| Crystal | Space group | Method | Result |
|---|---|---|---|
| InSb2Se4Te2Tl3 | P-3m1 | HSE06 hybrid DFT | calculated E_g^dir 0.60 eV |
| BeHgTe2 | I-42d | HSE06 hybrid DFT | calculated E_g^dir 1.83 eV |
| TlGeTe2 | P21/c | r2SCAN meta-GGA | calculated E_g^dir 0.93 eV |
| Al6O12W | R-3 | HSE06 hybrid DFT | calculated E_g^dir 4.70 eV; calculated fundamental gap including spin–orbit effects 4.56 eV |
| TiO(SeO3) | C2/c | HSE06 hybrid DFT | calculated E_g^dir 3.82 eV |
| ordered MgSe0.75S0.25 | R3m | r2SCAN+rVV10 | calculated E_g^dir 3.40 eV |
| Cs2NiTe2 | Pnnm | HSE06 hybrid DFT | calculated E_g^dir 2.17 eV |
| InP10N17 | Cm | HSE06 hybrid DFT | calculated E_g^dir 3.81 eV; calculated density 3.15 g cm⁻³; E_compound − E_competing phases 39 meV per atom |